With r2SCAN+rVV10//rev-vdW-DF2, we obtain for the reaction Ru(acac)2(CO)2* → Ru(CH3C(O)CHC(CH2)O)(acac)(CO)2* + H* on Ru(0001) precovered with 12.6 Si per nm² (1.59 nm² cell, acac: acetylacetonate) (remark: the same calculation in rev-vdW-DF2 missed its lab check on clean surfaces' barriers; the layer has a lower arrangement that the search missed; the search may have missed a lower arrangement of the layer; DFT didn't follow the whole path; it binds differently on the clean surface) an energy of the transition state less that on the clean surface, both relative to the gas of 2.82 eV. Calculations on an O atom (bonded to 3 In and 1 Zn; 3.08 Å from the defect) at an O vacancy with one H 2.1 Å away (charge -1; as H on metal; the missing O was bonded to 1 In and 3 Zn; the metals nearest to the vacant site are Zn at 1.6 Å, Zn at 1.9 Å, In at 2.0 Å, Zn at 2.7 Å and Zn at 3.3 Å) in amorphous multicomponent oxide with In, Ga and Zn cations in a mole ratio of 3:1:1 with LAK on r2SCAN geometries (remark: such values missed their lab check; a learned potential made the glass; it may ionize in a larger cell; metals trap two of the electrons, and in HSE06 such forms are almost never as stable as charge +1) yield a quadrupole coupling C_Q of ¹⁷O of -2.24 MHz. With transition-state theory on HSE06-D3(BJ)//r2SCAN+rVV10, we obtain for the reaction PH2C(CH3)3(g) → PHC(CH3)3* + H* (dissociative adsorption; PHC(CH3)3 goes to the Al atom and H to the Sb atom) at two bonded surface atoms (bare Al and bare Sb) on unpassivated clean AlSb(110) surface (slab model with a 1.61 nm² lateral cell) (remark: r2SCAN+rVV10 missed its lab check on barriers) a log10 of the rate constant of crossing the barrier in s⁻¹ (from the adsorbed state, 400 °C) of 1.6, a log10 of the rate constant of crossing the barrier in s⁻¹ (from the adsorbed state, 550 °C) of 3.7 and a log10 of the rate constant of crossing the barrier in s⁻¹ (from the adsorbed state, 700 °C) of 5.2. Calculations on diffusion of phosphorus in bulk molybdenum with RPBE (remark: the same calculation in r2SCAN missed its lab check) yield an activation energy including any defect formation of 3.62 eV. With BEEF-vdW on rev-vdW-DF2 geometries, we obtain for an ordered monolayer of the phosphonic acid C2H7O3P (R-PO(OH)2 → RPO3H* + ½ H2, R = ethyl) on bare RuAl(110) surface (3.19 × 10¹⁴ molecules/cm², 2 per cell) (remark: not checked against measurements; r2SCAN+rVV10's magnetism here may be an artefact) a reaction energy per molecule (from the uncoated surface and the gas, negative if favourable) of -1.67 eV and a work function of the uncoated surface of 4.91 eV. With DD-PBE0 on HSE06 geometries, we obtain for La on Hf's site next to Si on Hf's site in HfO2 in Pca21 (charge 0, spin 1/2, about C1 symmetry, nucleus: O with 1 Si at 1.70 Å, 1 Hf at 2.23 Å and 1 La at 2.59 Å, 2.09 Å from the atom with the most spin) (remark: a lower, rearranged state exists; the electron may be partly the host's own) an isotropic ¹⁷O hyperfine coupling a of -79.5 MHz, an axial ¹⁷O hyperfine coupling b (A∥ = a + 2b) of -51.4 MHz, a quadrupole coupling eQVzz/h of ¹⁷O of 6.29 MHz and a net spin on the atom (in its Voronoi cell) of 0.306 electrons. With rev-vdW-DF2, we obtain for CH₃CH₂OH* → CH₃CH₂O* + H* on Ir(111) precovered with 2.9 CH₂CHCH₂/nm² (slab area 1.03 × 10⁻¹⁴ cm² per cell) (remark: this method missed its lab check on clean surfaces' barriers; any barrier to entering the layer is left out) an energy of the transition state relative to the gas-phase reactant of 0.06 eV. Calculations on an Y–vacancy defect pair (Y_La–V_O) in hexagonal La₂O₃ in P-3m1 (charge +1, spin 1/2, on the O site with 6 La at a mean 2.73 Å, about Cs symmetry, nucleus: O with 1 Y at 2.26 Å and 3 La at 2.37 to 2.50 Å, 3.65 Å from the atom with the most spin, mean of 2 alike) with HSE06 yield a net p spin on the atom (in its PAW sphere) of 0.006 electrons. With DD-r2SCAN, we obtain for an Al–Ti defect pair (Al_Si–Ti_Hf) in HfSiO₄ in I4₁/amd (ground-state configuration in each charge state) (remark: the supercell may bias an open shell's anisotropy; not checked against measurements) a slope of the formation energy with tensile biaxial strain in the (001) plane (charge +1, Fermi level at the valence band top) of 103 meV/%, a slope of the formation energy with tensile strain under uniaxial stress along [100] (charge +1, Fermi level at the valence band top, minimum over orientations) of 38 meV/% and a slope of the formation energy with tensile strain under uniaxial stress along [100] (charge +1, Fermi level at the valence band top, maximum over orientations) of 60 meV/%. With r2SCAN with HSE06 band edges, we obtain for an interstitial Zn atom in GaAl₃P₄ in P-43m (ordered phase of the alloy) (remark: a lower state may be missing; the guest may have taken a host atom's site) a transition level above valence band (+2/0) of 1.41 eV and a transition level below conduction band (+2/0) of 0.90 eV. Calculations on ML PtSe₂ atop polar ML CuBiP₂S₆ (cells: √3×√3 on 1×1, rotation: 30°, strained to fit: polar layer, its dipole: toward PtSe₂, its contact side: with Cu) with optB86b-vdW (remark: not checked against measurements) yield an electrostatic potential step (vacuum above minus below) of 0.299 V. With r2SCAN+rVV10 with PBEsol's Born charges and ε∞, we obtain for La–K co-substituted BaTiO₃ perovskite, 1 La + 1 K on Ba sites in a 8-f.u. cell (lowest-energy configuration found, relaxed at zero stress, space group Cm, pseudocubic axes a ≤ b ≤ c, single domain, clamped, 0 K) (remark: this method missed its lab check; functionals disagree over twofold along one direction; the cell is polar, so this may be a frozen ferroelectric's response) a mean static permittivity of 75.6, a static permittivity along a of 79.7, a static permittivity along b of 79.7 and a static permittivity along c of 67.3. Calculations on an O vacancy with added S near the interface of amorphous HfO2 on amorphous InGaZn4O7 (0.2 Å into the amorphous HfO2 from interface 1) with TASK (remark: one site in one model; one charge is only metastable; the passivant doesn't stay bonded at the defect; the defect moves or rebonds away from this site; includes a wider rearrangement of the stack; an unsure charge correction; its depth differs with its charge; the same calculation in HSE06 missed its lab check) yield a transition level above valence band of amorphous InGaZn4O7 (+6/+5) of 2.26 eV. With r2SCAN+rVV10, we obtain for the 7-cation-layer free-standing (0001) slab of hexagonal wurtzite ZnO (P63mc) (2×2 cell, with 2 × (OH⁻ added on the positive face and H⁺ added on the negative face), doped with 2 N for O and 1 O vacancy per 36 Å² cell, dopants in the outermost cation layer at the polarization's positive face) (remark: not checked against measurements) a shortest distance from N to N of 3.87 Å, a shortest distance from N to O vacancy of 2.66 Å and a mean change in the bond vectors far from the dopants of 0.01 Å. Calculations on the gas-phase oxidative addition Rh(acac) + HBr → RhH(acac)Br (acac: acetylacetonate) with ωB97X-D3(BJ) yield a Br-H distance (reacting bond in the second reactant) of 1.42 Å, a Br-H Mayer bond order (reacting bond in the second reactant) of 0.99 and a Hirshfeld charge on the Br in the second reactant of -0.10 e. With PBE0-D3(BJ) on r2SCAN+rVV10 geometries, we obtain for the reaction Hf-O + HCl → Hf-Cl + H-O of one molecule with one Hf-O bond in Hf₂Si₂O₅N₂ in the amorphous state (at one Hf–O bond (2.04 Å) chosen for its low-lying transition state, where the attacked Hf has 2 N and 3 O neighbors and the leaving O has 3 Hf, at 100° and 143° to the bond) (remark: the same calculation in r2SCAN+rVV10 missed its lab check on reaction energies; a learned potential made the glass; the search is unsure in glasses with a metal; the molecule splits at another bond first; the attacked bond doesn't fully break) a reaction energy (from the free gas and the empty glass, negative if favourable) of -1.10 eV.